{"compound": "RbCdYBrCl5", "space_group": "P1, #1", "method": "DFT-PBEsol", "transverse speed of sound in a polycrystal [km/s]": 1.319, "elastic Debye temperature [K]": 137.6}